Within PET-OMAD-S (machine-learned potential), CdTe₄Zn₃ in Pm is found to have an enthalpy of formation of -0.39 eV/atom.